Calculated properties

1. In3As2Sb (space group P63mc): TASK calculated VBM–CBM gap 0.00 eV
2. TiPdCoGa (space group F-43m): MACE-MPA-0 (machine-learned potential) (remark: without LO-TO splitting) highest phonon wavenumber at q = 0 (without LO–TO splitting) 207 cm^-1
3. Mg2SiO4 (space group Fddd): HSE calculated minimum vertical band gap 6.172 eV; vs expt.: Mg2SiO4 (forsterite, Pnma): band gap 8.7 eV (300 K, normal-incidence specular reflectance)
4. Co4Si (space group I4/m), -1.5% [001] uniaxial strain: AM05 magnetic moment 0.91 μ_B/atom
5. SrAg2SiSSe3 (space group P1): AM05 average volume per atom 24.0 Å3/atom
6. MnNiCu2 (space group I4/mmm): HSE (remark: without LO-TO splitting) highest phonon wavenumber at q = 0 (without LO–TO splitting) 257 cm^-1
7. BaCa (space group Cmmm): SG4 (remark: without LO-TO splitting) highest phonon wavenumber at q = 0 (without LO–TO splitting) 121 cm^-1
8. NaFeO6Cl (space group P312): LDA+U average volume per atom 10.3 Å3/atom